Simulation summary

Q: What does DFT (PBEsol) give for the neutral Th vacancy in trigonal ThIrGa (No. 157) (relative to the pure elements, supercell of 27 atoms)?
A: The E_f is 4.42 eV.

Task: estimate the DFT-LDA result for rhombohedral InGaSeTe (No. 160).
Answer: incompressibility 28 GPa

Q: What does DFT (PBEsol) give for CdMgTe2 (P3m1)?
A: The theoretical band gap is 1.14 eV.

Task: estimate the r2SCAN+rVV10 result for the (10-10) surface plane of trigonal TaNb2C3 (No. 164) (10.9 Å thin film) (remark: doubtful: it includes the strain energy of another functional's geometry).
Answer: surface energy 3.61 J m⁻²

Q: What does r2SCAN+rVV10 give for trigonal HgZnSSe (No. 156)?
A: The incompressibility is 64 GPa.

Task: estimate the r2SCAN meta-GGA result for a substitutional Si impurity at the In site in rh-indium oxide (substituted fraction x = 1/12).
Answer: lattice parameter along the a axis 5.455 Å, unit cell dimension c 14.46 Å, mean distance between the dopant and its 6 nearest neighbours 1.865 Å and per-atom volume change ΔV/V_0 -2.609 %

Q: What does RPBE give for the (11-20) surface of PbAs2O6 (P-31m) (7.5 Å film)?
A: The E_vac − E_VBM is 7.16 eV.

Task: estimate the r2SCAN meta-GGA result for monoclinic Al6As4SbP (No. 8) (remark: doubtful: it includes the strain energy of another functional's geometry).
Answer: formation energy per atom -0.57 eV/atom